potassium difluorophosphate (Pnma, orthorhombic), Si_P, 1 out of 4 | hybrid DFT (HSE06) | energy of substitution: 1.19 eV
VTi2B2 (P4/mbm, tetragonal), neutral He_i, 30-atom simulation cell | DFT (r2SCAN) | density of states within about 0.4 eV of the Fermi energy: 0.756 states/eV per atom